First-principles data

formula, symmetry, system, method, remark, ¹¹⁵In isotropic hyperfine constant [MHz], axial hyperfine parameter b for indium-115 (with A∥ = a + 2b) [MHz]
bixbyite In2O3, Ia-3, "Os on In's site, charge +3, spin 1, on the In site with 6 O at a mean 2.19 Å, about C2 symmetry, nucleus: In with 6 O at 2.13 to 2.41 Å, 3.43 Å from the atom with the most spin, mean of 2 alike", HSE06, the isotropic part lacks core polarization, 42.7, 1.96